DFT results

the dissociation of adsorbed IrCl(CO)3 into adsorbed Ir(CO)3 and Cl on CH3-precovered Al/Ir-terminated IrAl(110) (5.9 CH3/nm²) (A = 1.02 nm²) was studied in rev-vdW-DF2 (remark: the saddle has no imaginary mode on a rigid slab), where its length of the breaking Ir-Cl bond in the transition state equals 2.61 Å, its net adsorbate charge at the transition state from Bader analysis equals -1.34 e and its zero-point energy correction to the forward activation energy equals -0.02 eV. the IrCl(CO)3* → Ir(CO)3* + Cl* elementary reaction on Si-terminated IrSi ((011) facet, axes b < a < c) with an H precoverage of 10.2 per nm² (A = 1.57 nm²) was studied in rev-vdW-DF2 (remark: the layer rearranges into a higher form than its reference, and a lower one may exist), where its length of the breaking Ir-Cl bond in the transition state equals 3.00 Å, its ν‡ (magnitude of the imaginary frequency, fixed slab) equals 47 cm-1, its net adsorbate charge at the transition state from Bader analysis equals -1.41 e and its zero-point energy correction to the forward activation energy equals 0.01 eV.